{"compound": "Na₂Cs₄SbP", "space_group": "P-6m2, No. 187", "method": "N12", "remark": "without LO-TO splitting", "ω_max(Γ) [1/cm]": 159}
{"compound": "AlSnZnZr", "space_group": "Pmmm, No. 47", "method": "PET-OMat-S (machine-learned potential)", "remark": "without LO-TO splitting", "ω_max(Γ) [1/cm]": 283}
{"compound": "Al₄Pt₅Rh", "space_group": "P4/mmm, No. 123", "method": "MACE-MPA-0 (machine-learned potential)", "remark": "without LO-TO splitting", "ω_max(Γ) [1/cm]": 309}
{"compound": "HgCu₂SiSSe₃", "space_group": "Cm, No. 8", "method": "r2SCAN", "remark": "without LO-TO splitting", "ω_max(Γ) [1/cm]": 465}
{"compound": "Sn₄AgAuPtCo", "space_group": "Cm, No. 8", "method": "PET-OMat-S (machine-learned potential)", "remark": "without LO-TO splitting", "ω_max(Γ) [1/cm]": 204}
{"compound": "Pt₂CoRh₂₁", "space_group": "Immm, No. 71", "method": "SevenNet-l3i5 (machine-learned potential)", "remark": "without LO-TO splitting", "ω_max(Γ) [1/cm]": 229}
{"compound": "CdSbI", "space_group": "P2₁/m, No. 11", "method": "SevenNet-0+D3(BJ) (machine-learned potential)", "remark": "doubtful; without LO-TO splitting", "ω_max(Γ) [1/cm]": 178}
{"compound": "MgZn4O5", "space_group": "Immm", "method": "rigid-ion Morse (force field)", "remark": "without LO-TO splitting", "ω_max(Γ) [1/cm]": 670}
{"compound": "RuCu3Al4", "space_group": "P4/mmm", "method": "HSE12s", "remark": "without LO-TO splitting", "ω_max(Γ) [1/cm]": 333}
{"compound": "Ti₃Hf₃CN₂", "space_group": "P31m, No. 157", "method": "PET-OMat-S (machine-learned potential)", "remark": "without LO-TO splitting", "ω_max(Γ) [1/cm]": 602}
{"compound": "ZnLiPd₂Pt₄Mg₈", "space_group": "P2/m, No. 10", "method": "PET-MAD-S 1.6 (machine-learned potential)", "remark": "without LO-TO splitting", "ω_max(Γ) [1/cm]": 387}
{"compound": "SbRuO₃", "space_group": "Pm-3m, No. 221", "method": "BEEF-vdW", "remark": "without LO-TO splitting", "ω_max(Γ) [1/cm]": 503}